Q: What does TASK on r2SCAN geometries give for InGaZnO4 in the R3m structure with 11.1% Pb occupancy of the In positions (dopant density 1.4×10²¹ cm⁻³) (crystal with Ga and Zn in separate layers, periodic array of neutral dopants, at the undoped r2SCAN lattice, no spin-orbit coupling) (remark: not checked against measurements)?
A: The calculated average position of the spin-minority impurity-derived gap band with respect to the valence band top is 2.15 eV, the calculated lowest energy of the in-gap impurity band in the minority-spin channel with respect to the valence band edge is 1.79 eV, the calculated energy from the top of the valence band to the top of the minority-spin impurity band within the bandgap is 2.23 eV, the occupied fraction of the minority-spin impurity band in the gap is 0.0 %, the weight of the minority-spin in-gap impurity states on the Pb site is 36 % and the contribution of the atoms neighboring Pb to the minority-spin in-gap impurity band is 50 %.

Q: What does DFT-r2SCAN give for InAlP2, P-4m2 phase, with 3.12% of P replaced by O (6.8 × 10^20 cm^-3) (ordered alloy, periodic array of neutral dopants, at the undoped r2SCAN lattice, no spin-orbit coupling) (remark: not checked against measurements)?
A: The calculated average position of the spin-minority impurity-derived gap band with respect to the valence band top is 1.18 eV, the calculated lowest energy of the in-gap impurity band in the minority-spin channel with respect to the valence band edge is 1.04 eV, the calculated energy from the top of the valence band to the top of the minority-spin impurity band within the bandgap is 1.23 eV, the occupied fraction of the minority-spin impurity band in the gap is 0.0 %, the weight of the minority-spin in-gap impurity states on the O site is 11 % and the contribution of the atoms neighboring O to the minority-spin in-gap impurity band is 43 %.

Task: estimate the TASK on r2SCAN geometries result for Cd-doped SiGe (F-43m, 3.7×10²⁰ cm⁻³, 1.56% of Ge sites substituted) (ordered alloy, periodic array of neutral dopants, at the undoped r2SCAN lattice, no spin-orbit coupling) (remark: not checked against measurements; its carriers are neither clearly free nor bound; the valence band edge is ill-defined).
Answer: calculated average position of the spin-minority impurity-derived gap band with respect to the valence band top 0.14 eV, calculated lowest energy of the in-gap impurity band in the minority-spin channel with respect to the valence band edge 0.05 eV, calculated energy from the top of the valence band to the top of the minority-spin impurity band within the bandgap 0.31 eV, occupied fraction of the minority-spin impurity band in the gap 21 %, weight of the minority-spin in-gap impurity states on the Cd site 13 % and contribution of the atoms neighboring Cd to the minority-spin in-gap impurity band 21 %

Task: estimate the TASK on r2SCAN geometries result for C-doped AlP (F-43m, 7.6×10²⁰ cm⁻³, 3.12% of Al sites substituted) (periodic array of neutral dopants, at the undoped r2SCAN lattice, no spin-orbit coupling) (remark: not checked against measurements).
Answer: calculated average position of the spin-minority impurity-derived gap band with respect to the valence band top 2.10 eV, calculated lowest energy of the in-gap impurity band in the minority-spin channel with respect to the valence band edge 1.86 eV, calculated energy from the top of the valence band to the top of the minority-spin impurity band within the bandgap 2.17 eV, occupied fraction of the minority-spin impurity band in the gap 3 %, weight of the minority-spin in-gap impurity states on the C site 24 % and contribution of the atoms neighboring C to the minority-spin in-gap impurity band 42 %

Task: estimate the LAK on r2SCAN geometries result for InAlP2 (P-4m2) with Ge on 6.25% of the Al sites (6.8×10²⁰ cm⁻³) (ordered alloy, periodic array of neutral dopants, at the undoped r2SCAN lattice, no spin-orbit coupling) (remark: not checked against measurements).
Answer: calculated average position of the spin-minority impurity-derived gap band with respect to the valence band top 2.22 eV, calculated lowest energy of the in-gap impurity band in the minority-spin channel with respect to the valence band edge 2.04 eV, calculated energy from the top of the valence band to the top of the minority-spin impurity band within the bandgap 2.32 eV, occupied fraction of the minority-spin impurity band in the gap 0.0 %, weight of the minority-spin in-gap impurity states on the Ge site 28 % and contribution of the atoms neighboring Ge to the minority-spin in-gap impurity band 40 %

Task: estimate the TASK on r2SCAN geometries result for Mg-doped SiGe (F-43m, 3.7×10²⁰ cm⁻³, 1.56% of Si sites substituted) (ordered alloy, periodic array of neutral dopants, at the undoped r2SCAN lattice, no spin-orbit coupling) (remark: not checked against measurements; its carriers are neither clearly free nor bound; the valence band edge is ill-defined).
Answer: calculated average position of the spin-minority impurity-derived gap band with respect to the valence band top 0.07 eV, calculated lowest energy of the in-gap impurity band in the minority-spin channel with respect to the valence band edge -0.02 eV, calculated energy from the top of the valence band to the top of the minority-spin impurity band within the bandgap 0.22 eV, occupied fraction of the minority-spin impurity band in the gap 26 %, weight of the minority-spin in-gap impurity states on the Mg site 3 % and contribution of the atoms neighboring Mg to the minority-spin in-gap impurity band 29 %

Task: estimate the LAK on r2SCAN geometries result for the P-4m2 phase of GaAlAs2 with carbon substituted for 3.12% of its aluminum atoms (3.4×10²⁰ dopants per cm³) (ordered alloy, periodic array of neutral dopants, at the undoped r2SCAN lattice, no spin-orbit coupling) (remark: not checked against measurements).
Answer: calculated average position of the spin-minority impurity-derived gap band with respect to the valence band top 1.53 eV, calculated lowest energy of the in-gap impurity band in the minority-spin channel with respect to the valence band edge 1.16 eV, calculated energy from the top of the valence band to the top of the minority-spin impurity band within the bandgap 1.64 eV, occupied fraction of the minority-spin impurity band in the gap 8 %, weight of the minority-spin in-gap impurity states on the C site 20 % and contribution of the atoms neighboring C to the minority-spin in-gap impurity band 35 %